First-principles data

rev-vdW-DF2 gives CH3O on Rh(111) with 6.0 preadsorbed CO per nm² (in-plane cell area 1.01 nm²) a shortest bond from adsorbate O to surface Rh of 2.10 Å, a C-H bond length within the adsorbate of 1.10 Å and a C-O bond length within the adsorbate of 1.45 Å.